First-principles data

Calculations on TiSiO4 (space group I41md) with MACE-MPA-0+D3(BJ) (machine-learned potential) yield a lowest optical phonon at the zone centre (negative if imaginary) of 153.8 cm⁻¹.